Computed values

formula & symmetry & system & functional & remark & result \\
\hline
clean In$_{2}$O$_{3}$(111) (bixbyite, space group Ia-3) & - & surface In atom (bonded to 4 O, and to 2 F of the adsorbate; 1.2 Å below the adsorbate-free surface's top heavy atom) beside reacted F2 (split into 2 × F (on In)), coverage = 0.56/nm2 & r²SCAN ΔSCF on r²SCAN+rVV10 geometries & its lab check passed, but had no case like this; other products may be lower & In 3d5/2 BE shift from the substrate signal 0.68 eV; initial-state contribution to the In 3d5/2 core-level shift relative to the substrate peak 0.45 eV; In 3d5/2 core-level shift from the substrate line (final-state part only) 0.23 eV \\
monoclinic HfO$_{2}$ & P2$_{1}$/c & silicon-silicon pair (SiHf–SiHf), most favourable atomic arrangement for each defect charge & DD-r²SCAN & the supercell may bias an open shell's anisotropy; not checked against measurements & lowest principal value of the elastic dipole tensor for q = +1, E$_{F}$ = E$_{VBM}$ (positive = expansive) -16.4 eV; middle eigenvalue of the elastic dipole tensor, charge state +1, E$_{F}$ at the valence band maximum (positive for lattice expansion) -4.4 eV; elastic dipole tensor, max. principal value (q = +1, E$_{F}$ at VBM, > 0 for expansion) 2.9 eV \\
α-cristobalite SiO2(101) with 4.9 single silanols per nm² & - & band of the O-H stretch of weakly hydrogen-bonded OH bonded to Si (one mode per cell) at the reacting site before the step O-HfCl3* + H2 → O-HfHCl2* + HCl (earlier: HfCl4 binds at O-H and loses Cl as HCl), 1.6 nm² cell & r²SCAN+rVV10 & such values missed their lab check in r2SCAN+rVV10; rough for a hydrogen-bonded group & anharmonicity-corrected wavenumber (Morse model) 3585 cm-1 \\
V_O–F complex near the Si(001)/Si$_{4}$O$_{5}$N$_{2}$ interface & - & 4.7 Å into the a-Si$_{4}$O$_{5}$N$_{2}$ from interface 1 & HISS & one site in one model; the defect moves or rebonds away from this site; its rebonding leaves an atom further out short of a bond; not checked against measurements & energy released on binding a free F atom, with the defect in charge state +1 both before and after 6.18 eV; energy required to remove F as a free atom with E$_{F}$ at the top of the Si valence band 6.18 eV; dissociation energy to release a free F atom with the Fermi level at midgap of Si (positive if bound) 6.18 eV \\
conversion of adsorbed HfBr$_{2}$ and adsorbed hydrogen into adsorbed HfBr and adsorbed HBr on Hf/N-terminated HfN(100) & - & - & harmonic transition-state theory on optB88-vdW//rev-vdW-DF2 & the same calculation in rev-vdW-DF2 missed its lab check on barriers; a lower path, on which other bonds change too, may exist; freeing the products takes more than this barrier; a reactant or product has no intact minimum & lg(k$_{f}$/s⁻¹) at 200 °C, site-normalised, unit coverages -23.8; lg(k$_{f}$/s⁻¹) at 300 °C, site-normalised, unit coverages -17.3; lg(k$_{f}$/s⁻¹) at 400 °C, site-normalised, unit coverages -12.7 \\
amorphous In-Ga-Zn oxide (In:Ga:Zn = 2:3:1) & - & In atom (bonded to 6 O; 2.85 Å from the defect) at an O vacancy holding two H (charge +2; as one H on metal and a hydroxyl; the missing O was bonded to 1 In and 2 Ga; nearest metals Ga at 1.9 Å, In at 2.1 Å, Ga at 2.5 Å, In at 3.1 Å and Ga at 3.5 Å) & r²SCAN & such values missed their lab check, which had only other elements; a learned potential made the glass & ¹¹⁵In NMR quadrupolar coupling parameter C_Q -254 MHz; quadrupole asymmetry parameter η 0.43 \\
beta-Si$_{3}$N$_{4}$ & - & germanium-hafnium pair (GeSi–HfSi), charge -1, spin 1/2, about C1 symmetry, nucleus: Si with 4 N at 1.65 to 1.75 Å, 3.06 Å from the atom with the most spin & PBEsol on HSE06 geometries & this charge is never the stable one; the isotropic part lacks core polarization & isotropic ²⁹Si hyperfine parameter A$_{iso}$ -64.2 MHz; ²⁹Si anisotropic hyperfine parameter b (with A∥ = a + 2b) -2.84 MHz \\
surface reaction MoOCl$_{3}$(ads) + Zn(ads) → MoOCl$_{2}$(ads) + ZnCl(ads) on Mo(110) bearing 14.3 preadsorbed Zn per nm² & - & surface cell area 1.12 nm² & optB88-vdW//rev-vdW-DF2 & the same calculation in rev-vdW-DF2 missed its lab check on clean surfaces' barriers; the clean surface's value is doubtful; the top lies below the separated reactants or products & ΔΔE_TS (covered − clean, each vs. gas phase) 3.45 eV \\